glassy As–Sb–Te (20 at.% As, 27 at.% Sb and 53 at.% Te) | r2SCAN+rVV10 (remark: a learned potential made the glass; this method failed its lab check; its conductivities tend to be low) | Allen-Feldman thermal conductivity at 300 K: 0.145 W/(m K) | thermal diffusivity at 300 K: 0.121 mm²/s
amorphous Sb43Te57 | r2SCAN+rVV10 (remark: a learned potential made the glass; this method failed its lab check; its conductivities tend to be low) | Allen-Feldman thermal conductivity at 300 K: 0.160 W/(m K) | thermal diffusivity at 300 K: 0.139 mm²/s
amorphous Sn63Zn37 oxide | r2SCAN+rVV10 (remark: a learned potential made the glass; this method failed its lab check; its conductivities tend to be low) | Allen-Feldman thermal conductivity at 300 K: 0.804 W/(m K) | thermal diffusivity at 300 K: 0.317 mm²/s
glassy Zn0.53In0.34Al0.13Ox | r2SCAN+rVV10 (remark: a learned potential made the glass; this method failed its lab check; its conductivities tend to be low) | Allen-Feldman thermal conductivity at 300 K: 0.742 W/(m K) | thermal diffusivity at 300 K: 0.286 mm²/s
glassy Si0.66Mg0.34Ox | r2SCAN+rVV10 (remark: a learned potential made the glass; this method failed its lab check; its conductivities tend to be low) | Allen-Feldman thermal conductivity at 300 K: 0.986 W/(m K) | thermal diffusivity at 300 K: 0.492 mm²/s
glassy Si0.535N0.465:H (14 at.% H, 2.864 g/cc) | r2SCAN+rVV10 (remark: a learned potential made the glass; this method failed its lab check; its conductivities tend to be low) | Allen-Feldman thermal conductivity at 300 K: 1.13 W/(m K) | thermal diffusivity at 300 K: 0.538 mm²/s
amorphous La40Sr36Zr24 oxide | r2SCAN+rVV10 (remark: a learned potential made the glass; this method failed its lab check; its conductivities tend to be low) | Allen-Feldman thermal conductivity at 300 K: 0.724 W/(m K) | thermal diffusivity at 300 K: 0.345 mm²/s
amorphous Sb27Ge22Sn15Te36 | r2SCAN+rVV10 (remark: a learned potential made the glass; this method failed its lab check; its conductivities tend to be low) | Allen-Feldman thermal conductivity at 300 K: 0.171 W/(m K) | thermal diffusivity at 300 K: 0.134 mm²/s
glassy Ge–As–Se–S (27 at.% Ge, 23 at.% As, 31 at.% Se and 19 at.% S) | r2SCAN+rVV10 (remark: a learned potential made the glass; this method failed its lab check; its conductivities tend to be low) | Allen-Feldman thermal conductivity at 300 K: 0.166 W/(m K) | thermal diffusivity at 300 K: 0.120 mm²/s
amorphous Ge45Te39Se16 | r2SCAN+rVV10 (remark: a learned potential made the glass; this method failed its lab check; its conductivities tend to be low) | Allen-Feldman thermal conductivity at 300 K: 0.162 W/(m K) | thermal diffusivity at 300 K: 0.121 mm²/s
amorphous C37Si32N31 at 2.604 g/cm³ | r2SCAN+rVV10 (remark: a learned potential made the glass; this method failed its lab check; its conductivities tend to be low) | Allen-Feldman thermal conductivity at 300 K: 1.24 W/(m K) | thermal diffusivity at 300 K: 0.645 mm²/s
glassy Ge–Si–Te–Se (29 at.% Ge, 13 at.% Si, 42 at.% Te and 16 at.% Se) | r2SCAN+rVV10 (remark: a learned potential made the glass; this method failed its lab check; its conductivities tend to be low) | Allen-Feldman thermal conductivity at 300 K: 0.138 W/(m K) | thermal diffusivity at 300 K: 0.112 mm²/s
glassy HfZrLaOx (Hf:Zr:La = 82:10:8) | r2SCAN+rVV10 (remark: a learned potential made the glass; this method failed its lab check; its conductivities tend to be low) | Allen-Feldman thermal conductivity at 300 K: 0.856 W/(m K) | thermal diffusivity at 300 K: 0.337 mm²/s
glassy Si0.48Al0.32Y0.2Ox | r2SCAN+rVV10 (remark: a learned potential made the glass; this method failed its lab check; its conductivities tend to be low) | Allen-Feldman thermal conductivity at 300 K: 0.844 W/(m K) | thermal diffusivity at 300 K: 0.416 mm²/s
glassy AlHfSiOx (Al:Hf:Si = 86:7:7) | r2SCAN+rVV10 (remark: a learned potential made the glass; this method failed its lab check; its conductivities tend to be low) | Allen-Feldman thermal conductivity at 300 K: 1.35 W/(m K) | thermal diffusivity at 300 K: 0.545 mm²/s
glassy Ge–As–Sb–Se (31 at.% Ge, 11 at.% As, 16 at.% Sb and 42 at.% Se) | r2SCAN+rVV10 (remark: a learned potential made the glass; this method failed its lab check; its conductivities tend to be low) | Allen-Feldman thermal conductivity at 300 K: 0.171 W/(m K) | thermal diffusivity at 300 K: 0.121 mm²/s
glassy Al0.57Si0.23Mg0.2Ox | r2SCAN+rVV10 (remark: a learned potential made the glass; this method failed its lab check; its conductivities tend to be low) | Allen-Feldman thermal conductivity at 300 K: 1.27 W/(m K) | thermal diffusivity at 300 K: 0.554 mm²/s
glassy Zr0.69Y0.31Ox | r2SCAN+rVV10 (remark: a learned potential made the glass; this method failed its lab check; its conductivities tend to be low) | Allen-Feldman thermal conductivity at 300 K: 1.01 W/(m K) | thermal diffusivity at 300 K: 0.411 mm²/s
glassy B–C (28 at.% B and 72 at.% C, 2.901 g/cc) | r2SCAN+rVV10 (remark: a learned potential made the glass; this method failed its lab check; its conductivities tend to be low) | Allen-Feldman thermal conductivity at 300 K: 2.05 W/(m K) | thermal diffusivity at 300 K: 0.882 mm²/s
glassy SiO2-CaO (40.8 mol% CaO, balance SiO2) | r2SCAN+rVV10 (remark: a learned potential made the glass; this method failed its lab check; its conductivities tend to be low) | Allen-Feldman thermal conductivity at 300 K: 0.836 W/(m K) | thermal diffusivity at 300 K: 0.423 mm²/s
amorphous Sb20Se60Te20 | r2SCAN+rVV10 (remark: a learned potential made the glass; this method failed its lab check; its conductivities tend to be low) | Allen-Feldman thermal conductivity at 300 K: 0.159 W/(m K) | thermal diffusivity at 300 K: 0.122 mm²/s
glassy Si-Zr-O-N (cation ratio Si:Zr = 84:16, N/(N+O) = 0.79) | r2SCAN+rVV10 (remark: a learned potential made the glass; this method failed its lab check; its conductivities tend to be low) | Allen-Feldman thermal conductivity at 300 K: 1.08 W/(m K) | thermal diffusivity at 300 K: 0.528 mm²/s
glassy Al0.31Ta0.26Hf0.23La0.2Ox | r2SCAN+rVV10 (remark: a learned potential made the glass; this method failed its lab check; its conductivities tend to be low) | Allen-Feldman thermal conductivity at 300 K: 0.744 W/(m K) | thermal diffusivity at 300 K: 0.322 mm²/s
glassy Hf0.49Ti0.29Al0.22Ox | r2SCAN+rVV10 (remark: a learned potential made the glass; this method failed its lab check; its conductivities tend to be low) | Allen-Feldman thermal conductivity at 300 K: 0.896 W/(m K) | thermal diffusivity at 300 K: 0.346 mm²/s